Within RPBE, tantalum solute at the Σ3[11̄0](112) symmetrical tilt grain boundary in body-centered cubic tungsten (one solute atom per 0.74 nm²) (remark: the same calculation in r2SCAN missed its lab check) is found to have a solute binding energy at the most stable site relative to a substitutional site in bulk W, negative if bound of 0.03 eV.